Calculated properties

1. orthorhombic Au2Ta2P3Cl3 in Amm2, on the lattice of Ag2Ta2P3Cl3: DFT (PBE) average DOS within approximately ±0.2 eV of the Fermi level 0.451 states/eV per atom
2. rhombohedral AuGaNI in R3m: DFT-LDA average DOS within approximately ±0.2 eV of the Fermi level 0.322 states/eV per atom, Fermi-surface average of v_F 6.428 10⁵ m/s
3. orthorhombic In2BSb3 in Imm2, +1.2% uniaxial strain along [001]: r2SCAN+D4 average DOS within approximately ±0.2 eV of the Fermi level 0.045 states/eV per atom
4. TaZrC in P3m1, on the lattice of TaVC: optB88-vdW average DOS within approximately ±0.2 eV of the Fermi level 0.606 states/eV per atom, Fermi-surface average of v_F 4.022 10⁵ m/s
5. alpha-Ta2C in P-3m1, +2% biaxial strain in the (0001) plane: DFT (PBEsol) average DOS within approximately ±0.2 eV of the Fermi level 0.252 states/eV per atom, Fermi-surface average of v_F 4.228 10⁵ m/s, strain-induced change in total energy 18.35 meV per atom, mean in-plane stress (negative in compression) 10.73 GPa
6. hexagonal TaMoN2 in P-6m2, at 6 GPa: DFT-LDA average DOS within approximately ±0.2 eV of the Fermi level 0.390 states/eV per atom
7. trigonal Cr3NiPb4 in P-3m1: r2SCAN meta-GGA average DOS within approximately ±0.2 eV of the Fermi level 0.617 states/eV per atom, spin polarization near the Fermi level -9.42 %, largest single-site spin moment (m_max) 3.836 μB
8. TaTe2, sheet: DFT (PBEsol) average DOS within approximately ±0.2 eV of the Fermi level 0.678 states/eV per atom
9. Pt2GeSi in P21/m: r2SCAN+rVV10 average DOS within approximately ±0.2 eV of the Fermi level 0.237 states/eV per atom
10. WTiSSe3 in P3m1, -1.5% biaxial strain in the (0001) plane: DFT-LDA average DOS within approximately ±0.2 eV of the Fermi level 0.259 states/eV per atom
11. Zr2InB in P63/mmc, +3% shear strain between [11-20] and [1-100]: DFT-LDA average DOS within approximately ±0.2 eV of the Fermi level 0.738 states/eV per atom, strain-induced change in total energy 3.261 meV per atom, shearing stress (τ) 1.776 GPa
12. rhombohedral Ta4MoC5 in R-3m: WC average DOS within approximately ±0.2 eV of the Fermi level 0.361 states/eV per atom